| formula | space group | theory | result |
|---|---|---|---|
| trigonal Co6NiCu3 | P3m1 | MACE-MPA-0 (machine-learned potential) | c44 55.36 GPa; VRH Poisson's ratio 0.314 |
| tetragonal BaPd2SnSb | P4/nmm | PET-MAD-S 1.6 (machine-learned potential) | c44 4.22 GPa; VRH Poisson's ratio 0.414 |
| La2Zn3Al6 | P-62m | PET-OMat-S (machine-learned potential) | c44 47.14 GPa; VRH Poisson's ratio 0.217; longitudinal sound velocity v_l (polycrystalline) 5.371 km/s; transverse acoustic velocity v_T in polycrystalline form 3.229 km/s; Debye temperature from elastic constants 388.8 K |
| tetragonal ZrNbGa | I4/mmm | SevenNet-0 (machine-learned potential) | c44 24.88 GPa; VRH Poisson's ratio 0.429 |
| tetragonal Ag2Cu3 | P4/mmm | PET-OMAD-S (machine-learned potential) | c44 70.44 GPa; VRH Poisson's ratio 0.372; longitudinal sound velocity v_l (polycrystalline) 4.280 km/s; transverse acoustic velocity v_T in polycrystalline form 1.931 km/s; Debye temperature from elastic constants 272.4 K |
| Sc4IrBi2 | I4/mcm | MACE-MPA-0 (machine-learned potential) | c44 16.03 GPa; VRH Poisson's ratio 0.281; longitudinal sound velocity v_l (polycrystalline) 3.182 km/s; transverse acoustic velocity v_T in polycrystalline form 1.758 km/s; Debye temperature from elastic constants 200.2 K |
| tetragonal Na2AgCl3 | I4/mmm | PET-MAD-S 1.6 (machine-learned potential) | c44 11.19 GPa; VRH Poisson's ratio 0.316; longitudinal sound velocity v_l (polycrystalline) 4.053 km/s; transverse acoustic velocity v_T in polycrystalline form 2.101 km/s; Debye temperature from elastic constants 250.5 K |
| hexagonal ScAuIn | P-62m | PET-OMat-S (machine-learned potential) | c44 56.96 GPa; VRH Poisson's ratio 0.299; longitudinal sound velocity v_l (polycrystalline) 3.922 km/s; transverse acoustic velocity v_T in polycrystalline form 2.099 km/s; Debye temperature from elastic constants 253.5 K |